Calculated properties

Crystal & Symmetry & measured & Functional & Result \\
\hline
Ir2Si & P4/nmm & Ir2Si (Pnma): density = 17.066 g/cm³ (X-ray) & r2SCAN & crystallographic density D$_x$ 15.96 g/cm³; energy relative to competing phases 298 meV atom⁻¹; atomization energy per atom 6.57 eV/atom; DOS at the Fermi level 0.89 per eV per atom \\
Ir-Pd-Al-Bi compound IrPd$_2$Al$_2$Bi & P4/nmm, tetragonal & - & r2SCAN & crystallographic density D$_x$ 10.75 g/cm³; energy relative to competing phases 35 meV atom⁻¹; atomization energy per atom 4.86 eV/atom; DOS at the Fermi level 0.25 per eV per atom \\
Zr2Te & P4/nmm & - & PBEsol & crystallographic density D$_x$ 7.33 g/cm³; energy relative to competing phases 111 meV atom⁻¹; DOS at the Fermi level 0.35 per eV per atom \\
AuPt$_3$Fe$_4$ & #123 & - & r2SCAN & crystallographic density D$_x$ 14.75 g/cm³; energy relative to competing phases 34 meV atom⁻¹; atomization energy per atom 5.12 eV/atom; DOS at the Fermi level 0.52 per eV per atom \\